Calculated properties

Formula; Case; Functional; Remark; Result
InGaZnO4 (amorphous, low density, 5.53 g/cm³); Zn atom (bonded to 4 O at 1.90 to 2.05 Å), defect-free, quenched sample 4; HSE06 on r²SCAN geometries; "such values missed their lab check; a learned potential made the glass"; quadrupole coupling C_Q of ⁶⁷Zn 23.4 MHz
amorphous oxide with a metal composition of In:Ga:Zn = 2:1:3; "Zn atom (bonded to 4 O; 3.90 Å from the defect) at an O vacancy holding one H (charge -1; as H on metal; the missing O was bonded to 2 In, 1 Ga and 1 Zn; nearest metals In at 2.1 Å, Zn at 2.1 Å, Ga at 2.1 Å, In at 2.2 Å and Zn at 3.3 Å)"; r2SCAN meta-GGA; "such values missed their lab check; a learned potential made the glass; metals trap two of the electrons, and in HSE06 such forms are almost never as stable as charge +1; includes a lasting rearrangement of the glass"; "quadrupole coupling C_Q of ⁶⁷Zn 27.3 MHz; field-gradient asymmetry η 0.50"